Simulation summary

## film of Fm-3m ScB12(110) on F-43m BN(110)
r²SCAN+rVV10 results
remark: this method failed a lab check: work of separation
work per unit area to separate the interface into two free surfaces: 1.66 J/m^2

## film of I4/mcm Fe2B(101) on P2_1/m MoTe2(001)
r²SCAN+rVV10 results
work per unit area to separate the interface into two free surfaces: 1.16 J/m^2
d_min (film–substrate): 2.51 Å
contact potential difference Φ(Fe2B) − Φ(MoTe2): -0.54 eV